Simulation summary

diamond-cubic germanium(111) slab, 13.1 Å film, hydrogen-capped
functional: DFT-PBE
remark: doubtful: it includes the strain energy of another functional's geometry
excess energy per unit surface area vs. the bulk and free H2 molecules: 0.205 J/m²

ordered Si0.5Sn0.5(010) slab (No. 8), 8.4 Å film, hydrogen-capped
functional: PET-MAD-S 1.6 (machine-learned potential)
excess energy per unit surface area vs. the bulk and free H2 molecules: 0.326 J/m²

4H-silicon carbide(10-10) slab, 10.7 Å film, hydrogen-capped
functional: DFT-r2SCAN
remark: doubtful: it includes the strain energy of another functional's geometry
excess energy per unit surface area vs. the bulk and free H2 molecules: -0.018 J/m²

hexagonal diamond Si (P63/mmc), (0001) surface, 12.7 Å film, hydrogen-capped
functional: DFT-PBEsol
remark: doubtful: it includes the strain energy of another functional's geometry
excess energy per unit surface area vs. the bulk and free H2 molecules: 0.122 J/m²

wurtzite Si0.5Ge0.5(10-10) slab (No. 186), 6.8 Å film, hydrogen-capped
functional: PET-MAD-S 1.6 (machine-learned potential)
excess energy per unit surface area vs. the bulk and free H2 molecules: 0.279 J/m²

ordered Sn0.5Ge0.25Si0.25(11-20) slab (No. 156), 4.2 Å film, hydrogen-capped
functional: PET-OMAD-S (machine-learned potential)
excess energy per unit surface area vs. the bulk and free H2 molecules: 0.227 J/m²

carbon(111) slab (No. 227), 12.4 Å film, hydrogen-capped
functional: PET-OMat-S (machine-learned potential)
excess energy per unit surface area vs. the bulk and free H2 molecules: -1.005 J/m²

zinc blende Sn0.5Ge0.5(110) slab, 10.8 Å film, hydrogen-capped
functional: DFT-PBE
excess energy per unit surface area vs. the bulk and free H2 molecules: 0.433 J/m²

ordered Sn0.25Ge0.75(11-20) slab (No. 160), 8.4 Å film, hydrogen-capped
functional: DFT-PBEsol
excess energy per unit surface area vs. the bulk and free H2 molecules: 0.356 J/m²

ordered Sn0.25Si0.25Ge0.5(11-20) slab (No. 160), 8.2 Å film, hydrogen-capped
functional: PET-MAD-S 1.6 (machine-learned potential)
excess energy per unit surface area vs. the bulk and free H2 molecules: 0.328 J/m²